rhombohedral cesium potassium zinc antimonide Cs2K2ZnSb2 (R-3m) / HSE06 hybrid DFT / calculated widest gap near the Fermi level: 1.572 eV / calculated gap between filled and empty levels: 1.572 eV
orthorhombic SiGe2 (C2221) / DFT (PBEsol) / bulk modulus: 66 GPa
(100) tetragonal intermetallic Hf2TiGa2 surface (P4/mbm), 3.5 Å film / HSE06 hybrid DFT / calculated band gap: 0.0 eV
RbSc5Te4Se4 (Cm) / DFT (PBEsol) / volume: 28 Å³/atom
(110) orthorhombic neptunium diantimonide surface (Cmce), 4.3 Å film / r2SCAN meta-GGA / work function: 4.1 eV
monoclinic potassium barium bismuth hydride K2BaBiH (P2/m), La at the Ba position (LaBa), 1 in 6 / DFT (PBEsol) (remark: doubtful) / substitution energy: 0.8 eV
tetragonal intermetallic Hf4NiAl (P4/mcc), neutral Ni monovacancy (VNi), 24-atom cell, from the pure elements / MACE-MPA-0 (machine-learned potential) / defect formation energy: 2.1 eV
(100) orthorhombic intermetallic TiMo surface (Pmmn), 11.1 Å film / r2SCAN meta-GGA / mean distance to the nearest neighbour: 2.625 Å / distance between the film's outermost nuclei: 9.212 Å / shortest distance between two atoms: 2.527 Å
triclinic Hf3Ba3As2P4 (P-1) / r2SCAN+rVV10 / density of states within about 0.4 eV of the Fermi level: 0.157 states/eV per atom / energy of mixing from BaHfAs2 and BaHfP2 in the R-3m structure: 2.226 meV/atom
(10-11) hexagonal scandium cobalt germanide ScCo6Ge6 surface (P6/mmm), 3.8 Å film / HSE06 hybrid DFT (remark: doubtful: it includes the strain energy of another functional's geometry) / surface energy: 1.7 J/m2
rhombohedral Al2Zr2Si2C5 (R-3m) / r2SCAN+SOC (remark: doubtful: it includes the strain energy of another functional's geometry) / energy of formation: -0.4 eV/atom
AcYTl2Se4 (P2/m), neutral Y-on-Tl antisite (site 1 of 2), 32-atom cell, from the pure elements / r2SCAN meta-GGA / defect formation energy: -0.7 eV
orthorhombic intermetallic Y2Ir4NiGa3 (C222), Zn at the Ga position (ZnGa) (4-fold site), 1 in 9 / DFT (PBEsol) / density of states within about 0.4 eV of the Fermi level: 0.656 states/eV per atom
tetragonal Ag3LiSr4Te4F4 (I-42m) / DFT (PBEsol) / energy of formation: -2.0 eV/atom
monoclinic intermetallic NbW6Al (C2/m) / DFT (PBEsol) / density of states within about 0.4 eV of the Fermi level: 0.635 states/eV per atom
TaNiGa (P-6m2), (11-20) surface, 8.2 Å film / optPBE-vdW (remark: doubtful: it includes the strain energy of another functional's geometry) / surface energy: 2.1 J/m2
(110) tetragonal intermetallic MgSc5Ni4 surface (P4/mmm), 4.5 Å film / r2SCAN+rVV10 / surface energy: 1.4 J/m2
(100) tetragonal intermetallic AgCu2Al4 surface (I4mm), 6.9 Å film / HSE06 hybrid DFT (remark: doubtful: it includes the strain energy of another functional's geometry) / surface energy: 1.1 J/m2
Ca2Ni4InSb3 (C222), Ba substituting for Ca, 1 in 6 / r2SCAN+SOC / density of states within about 0.4 eV of the Fermi level: 0.546 states/eV per atom
trigonal intermetallic Ti3IrCo2 (P-3m1) / HSE06 hybrid DFT / density of states within about 0.4 eV of the Fermi level: 0.380 states/eV per atom / spin polarisation near the Fermi level: 59.37 % / largest spin moment on one atom: 1.817 μB
cubic NaFr2AsBr6 (Fm-3m) / r2SCAN meta-GGA / lattice constant a: 11.18 Å
Sr2AsI, (11-20) film, about 9 Å thick (on the ordered crystal's own axes), with Sb for the outermost As / HSEsol / calculated band gap: 1.6 eV
calcium manganese iodide Ca2MnI6, Te at the I position (TeI) in a sheet, 1 in 24 / DFT (PBEsol) / net spin moment of the cell: 19 μB / largest spin moment on one atom: 4.501 μB
rhombohedral CdAt2 (R-3m), 2D form, 1 layer / TASK / mean electron mass: 0.46 m_e